Calculations on tetragonal strontium calcium telluride (SrCaTe6) in P-4 with TASK yield a hole effective mass m_h* harmonically averaged over directions of 0.758 m_e.
Calculations on monoclinic GaInTe2S in Cm with r2SCAN+rVV10 yield a hole effective mass m_h* harmonically averaged over directions of 0.390 m_e and an alloy formation enthalpy from the Cmc21 parent compounds InGaS3 and InGaTe3 of 60.84 meV/atom.
With OFR2, we obtain for monoclinic tin platinum sulfide (Sn2PtS6) in C2/m a hole effective mass m_h* harmonically averaged over directions of 0.539 m_e.
With DFT (PBEsol), we obtain for orthorhombic strontium cadmium oxide (Sr2CdO3) in Immm a hole effective mass m_h* harmonically averaged over directions of 1.393 m_e, a shear modulus (VRH average) of 39.92 GPa, a Young's modulus (Voigt–Reuss–Hill average) of 104.3 GPa, a polycrystalline Poisson's ratio ν (Hill average) of 0.307 and a polycrystalline P-wave velocity of 4.964 km s⁻¹.
Calculations on orthorhombic potassium sodium copper arsenide (KNaCuAs) in Ama2 with DFT (PBEsol) yield a hole effective mass m_h* harmonically averaged over directions of 0.845 m_e, a shear modulus (VRH average) of 10.99 GPa, a Young's modulus (Voigt–Reuss–Hill average) of 29.00 GPa, a highest Γ-point phonon frequency of the simulation cell of 290.1 1/cm, an alloy formation enthalpy from the Cmcm parent compounds Na2CuAs and K2CuAs of 28.91 meV/atom and a polycrystalline Poisson's ratio ν (Hill average) of 0.320.
With SOGGA11, we obtain for orthorhombic Ag2Sr2AsPO8 in Amm2 a hole effective mass m_h* harmonically averaged over directions of 1.903 m_e.
Calculations on tetragonal AlGa2P2As in I-4m2 with DFT-LDA yield a hole effective mass m_h* harmonically averaged over directions of 0.216 m_e, a shear modulus (VRH average) of 48.08 GPa, a Young's modulus (Voigt–Reuss–Hill average) of 121.6 GPa, a second-order elastic constant C11 of 160.3 GPa and a second-order elastic constant C12 of 35.44 GPa.
With DFT (PBEsol), we obtain for hexagonal lutetium copper oxide (LuCuO2) in P63/mmc a hole effective mass m_h* harmonically averaged over directions of 1.388 m_e, a shear modulus (VRH average) of 36.99 GPa, a Young's modulus (Voigt–Reuss–Hill average) of 101.6 GPa, a second-order elastic constant C11 of 195.8 GPa and a second-order elastic constant C12 of 68.11 GPa.
Calculations on CsLiAgCl2I in P21 with r2SCAN meta-GGA (remark: doubtful) yield a hole effective mass m_h* harmonically averaged over directions of 1.927 m_e.
With HSE06 hybrid DFT, we obtain for cubic rubidium strontium osmium oxide (Rb2SrOsO6) in Fm-3m (remark: doubtful) a hole effective mass m_h* harmonically averaged over directions of 2.911 m_e.
With mTASK, we obtain for orthorhombic AlTlSrTeSe3 in Aem2 (remark: doubtful) a hole effective mass m_h* harmonically averaged over directions of 1.752 m_e.
Calculations on LuNbO4 in Cmc21 with r2SCAN meta-GGA yield a hole effective mass m_h* harmonically averaged over directions of 1.889 m_e.